Simulation summary

r2SCAN+rVV10 gives a phosphorus-on-nitrogen substitution (P(N)) in tetragonal Ba2RhAgN [P4/mmm] (1 of 6 replaced) an energy of substitution of 0.11 eV.
DFT (PBEsol) gives monoclinic NaLiN6 [P2/m] a harmonic mean of the directional hole effective masses of 2.054 m_e and a ΔH_mix relative to LiN3 (C2/m) and NaN3 (C2/m) of 14.32 meV per atom.
r2SCAN meta-GGA predicts that the (11-20) surface of In4PAs3 [R-3m] (5.9 Å film) has a WF of 4.71 eV.
HSE06 hybrid DFT predicts that a (100) slab of tetragonal Sc3SiN [P4/mbm] (12.1 Å thick film) has a calculated bandgap energy of 0.00 eV.